Formula  Case  Functional  Remark  Result
amorphous In-Ga-Zn oxide (In:Ga:Zn = 2:1:3)  Zn atom (bonded to 4 O; 3.04 Å from the defect) at interstitial H (charge +1; as a hydroxyl; nearest metals Ga at 2.2 Å, Zn at 2.4 Å, Zn at 2.6 Å, Ga at 2.9 Å and In at 2.9 Å)  r2SCAN  such values missed their lab check; a learned potential made the glass  ⁶⁷Zn quadrupole coupling C_Q (eQV_zz/h) -18.4 MHz; quadrupolar asymmetry 0.67
a-GaZnO (Ga:Zn = 1:5)  Zn atom (bonded to 4 O at 1.93 to 2.03 Å), undefected host, quenched structure no. 7  LAK on r²SCAN geometries  such values missed their lab check; a learned potential made the glass  ⁶⁷Zn quadrupole coupling C_Q (eQV_zz/h) 14.6 MHz
amorphous Ga-Zn oxide (Ga:Zn = 1:2)  Zn atom (neighbours O at 1.92, 2.01 and 2.02 Å; H at 1.74 Å; nearest metal Zn at 2.60 Å; 1.74 Å from the defect) at an O vacancy holding one H (charge -1; as H on metal; the missing O was bonded to 1 Ga and 3 Zn; nearest metals Zn at 1.3 Å, Ga at 1.7 Å, Zn at 2.0 Å, Zn at 2.1 Å and Zn at 3.2 Å)  r2SCAN  such values missed their lab check; a learned potential made the glass; it may ionize in a larger cell; metals trap two of the electrons, and in HSE06 such forms are almost never as stable as charge +1  ⁶⁷Zn quadrupole coupling C_Q (eQV_zz/h) -17.8 MHz; quadrupolar asymmetry 0.89
a-GaZnO (Ga:Zn = 1:1)  Zn atom (bonded to 3 O; 3.72 Å from the defect) at an O vacancy (charge +2; the missing O was bonded to 1 Ga and 2 Zn; nearest metals Ga at 2.3 Å, Zn at 2.4 Å, Zn at 2.9 Å, Ga at 2.9 Å and Ga at 3.1 Å)  r2SCAN  such values missed their lab check; a learned potential made the glass  ⁶⁷Zn quadrupole coupling C_Q (eQV_zz/h) 47.5 MHz; quadrupolar asymmetry 0.60
amorphous In-Ga-Zn-O (In:Ga:Zn = 3:2:1)  Zn atom (bonded to 5 O at 1.93 to 2.37 Å), undefected host, quenched structure no. 6  LAK on r²SCAN geometries  such values missed their lab check; a learned potential made the glass  ⁶⁷Zn quadrupole coupling C_Q (eQV_zz/h) 31.2 MHz
amorphous In-Zn oxide (In:Zn = 1:2)  Zn atom (bonded to 4 O; 3.31 Å from the defect) at an O vacancy (charge +2; the missing O was bonded to 2 In and 2 Zn; nearest metals Zn at 1.7 Å, In at 2.2 Å, In at 2.3 Å, Zn at 2.9 Å and Zn at 3.2 Å)  HSE06 on r²SCAN geometries  such values missed their lab check; a learned potential made the glass  ⁶⁷Zn quadrupole coupling C_Q (eQV_zz/h) 25.7 MHz
amorphous In-Ga-Zn-O (In:Ga:Zn = 1:2:1)  Zn atom (bonded to 4 O and 1 H; to 6 O without the defect; 2.05 Å from the defect) at an O vacancy holding two H (charge 0; as two H on metals; the missing O was bonded to 2 Ga and 1 Zn; nearest metals Ga at 1.7 Å, Zn at 2.6 Å, Ga at 2.6 Å, Ga at 3.1 Å and Ga at 3.1 Å)  HSE06 on r²SCAN geometries  such values missed their lab check; a learned potential made the glass; includes a lasting rearrangement of the glass  ⁶⁷Zn quadrupole coupling C_Q (eQV_zz/h) 19.0 MHz
a-InZnO (In:Zn = 1:3)  Zn atom (bonded to 4 O; 3.43 Å from the defect) at an O vacancy holding one H (charge -1; as H on metal; the missing O was bonded to 2 In and 2 Zn; nearest metals Zn at 1.9 Å, In at 1.9 Å, Zn at 2.1 Å, In at 2.4 Å and Zn at 2.7 Å)  r2SCAN  such values missed their lab check; a learned potential made the glass; it may ionize in a larger cell; metals trap two of the electrons, and in HSE06 such forms are almost never as stable as charge +1  ⁶⁷Zn quadrupole coupling C_Q (eQV_zz/h) -31.8 MHz; quadrupolar asymmetry 0.30
amorphous In-Zn oxide (In:Zn = 1:5)  Zn atom (bonded to 4 O; 3.18 Å from the defect) at interstitial H (charge -1; as H on metal; nearest metals Zn at 1.7 Å, In at 1.9 Å, Zn at 2.7 Å, Zn at 2.8 Å and Zn at 3.0 Å)  LAK on r²SCAN geometries  such values missed their lab check; a learned potential made the glass; usually not the lowest form at this charge; includes a lasting rearrangement of the glass  ⁶⁷Zn quadrupole coupling C_Q (eQV_zz/h) 31.4 MHz
amorphous In-Ga-Zn oxide (In:Ga:Zn = 1:3:6)  Zn atom (bonded to 4 O at 1.92 to 2.11 Å) (the higher in coupling of 2 such), defect-free, quenched sample 7  LAK on r²SCAN geometries  such values missed their lab check; a learned potential made the glass  ⁶⁷Zn quadrupole coupling C_Q (eQV_zz/h) 29.2 MHz
a-GaZnO (Ga:Zn = 2:1)  Zn atom (bonded to 3 O; to 4 O without the defect; 2.58 Å from the defect) at an O vacancy (charge 0; the missing O was bonded to 2 Ga and 1 Zn; nearest metals Ga at 1.5 Å, Ga at 1.7 Å, Zn at 2.6 Å, Zn at 3.2 Å and Ga at 3.6 Å)  r2SCAN  such values missed their lab check; a learned potential made the glass  ⁶⁷Zn quadrupole coupling C_Q (eQV_zz/h) 55.6 MHz; quadrupolar asymmetry 0.18
a-GaZnO (Ga:Zn = 5:1)  Zn atom (bonded to 4 O; 4.00 Å from the defect) at an O vacancy holding one H (charge -1; as H on metal; the missing O was bonded to 2 Ga and 1 Zn; nearest metals Ga at 1.6 Å, Ga at 1.6 Å, Zn at 2.3 Å, Ga at 2.9 Å and Ga at 3.1 Å)  LAK on r²SCAN geometries  such values missed their lab check; a learned potential made the glass; metals trap two of the electrons  ⁶⁷Zn quadrupole coupling C_Q (eQV_zz/h) -15.7 MHz
amorphous In-Ga-Zn-O (In:Ga:Zn = 2:1:2)  Zn atom (bonded to 4 O; 3.71 Å from the defect) at interstitial H (charge -1; as H on metal; nearest metals Zn at 1.6 Å, In at 2.1 Å, In at 2.6 Å, In at 3.0 Å and In at 3.4 Å)  LAK on r²SCAN geometries  such values missed their lab check; a learned potential made the glass; usually not the lowest form at this charge  ⁶⁷Zn quadrupole coupling C_Q (eQV_zz/h) -19.2 MHz
a-InZnO (In:Zn = 1:1)  Zn atom (bonded to 4 O; 2.89 Å from the defect) at interstitial H (charge -1; as a hydroxyl; nearest metals In at 2.6 Å, Zn at 2.6 Å, In at 2.6 Å, In at 2.9 Å and Zn at 2.9 Å)  HSE06 on r²SCAN geometries  such values missed their lab check; a learned potential made the glass; metals trap two of the electrons, and in HSE06 such forms are almost never as stable as charge +1; includes a lasting rearrangement of the glass  ⁶⁷Zn quadrupole coupling C_Q (eQV_zz/h) 21.2 MHz
amorphous In-Zn oxide (In:Zn = 2:1)  Zn atom (bonded to 4 O; 3.92 Å from the defect) at interstitial H (charge -1; as a hydroxyl; nearest metals Zn at 2.3 Å, Zn at 2.4 Å, Zn at 2.7 Å, In at 2.7 Å and In at 3.0 Å)  HSE06 on r²SCAN geometries  such values missed their lab check; a learned potential made the glass; it may ionize in a larger cell; metals trap two of the electrons, and in HSE06 such forms are almost never as stable as charge +1  ⁶⁷Zn quadrupole coupling C_Q (eQV_zz/h) -16.4 MHz
amorphous In-Ga-Zn-O (In:Ga:Zn = 1:3:2)  Zn atom (bonded to 4 O; 3.84 Å from the defect) at an O vacancy holding one H (charge +1; as H on metal; the missing O was bonded to 2 Ga and 2 Zn; nearest metals Zn at 1.7 Å, Ga at 1.9 Å, Ga at 2.3 Å, Zn at 2.4 Å and Ga at 3.4 Å)  r2SCAN  such values missed their lab check; a learned potential made the glass  ⁶⁷Zn quadrupole coupling C_Q (eQV_zz/h) 24.3 MHz; quadrupolar asymmetry 0.86
amorphous In-Ga-Zn-O (In:Ga:Zn = 1:1:4)  Zn atom (bonded to 5 O; 3.84 Å from the defect) at interstitial H (charge -1; as H on metal; nearest metals Zn at 1.7 Å, In at 2.0 Å, Zn at 2.8 Å, In at 3.3 Å and Zn at 3.4 Å)  HSE06 on r²SCAN geometries  such values missed their lab check; a learned potential made the glass; usually not the lowest form at this charge  ⁶⁷Zn quadrupole coupling C_Q (eQV_zz/h) -19.2 MHz
amorphous In-Ga-Zn-O (In:Ga:Zn = 5:1:6)  Zn atom (bonded to 5 O; to 4 O without the defect; 3.97 Å from the defect) at interstitial H (charge -1; as H on metal; nearest metals Zn at 1.7 Å, In at 1.9 Å, Zn at 2.2 Å, Zn at 3.3 Å and Zn at 3.3 Å)  r2SCAN  such values missed their lab check; a learned potential made the glass; usually not the lowest form at this charge; the sign means little, as η is near 1  ⁶⁷Zn quadrupole coupling C_Q (eQV_zz/h) 18.7 MHz; quadrupolar asymmetry 0.98
amorphous In-Ga-Zn-O (In:Ga:Zn = 1:1:2)  Zn atom (bonded to 4 O; 2.66 Å from the defect) at interstitial H (charge -1; as a hydroxyl; nearest metals Zn at 2.2 Å, In at 2.4 Å, Zn at 2.4 Å, Zn at 2.7 Å and Zn at 3.0 Å)  HSE06 on r²SCAN geometries  such values missed their lab check; a learned potential made the glass; it may ionize in a larger cell; metals trap two of the electrons, and in HSE06 such forms are almost never as stable as charge +1  ⁶⁷Zn quadrupole coupling C_Q (eQV_zz/h) 23.4 MHz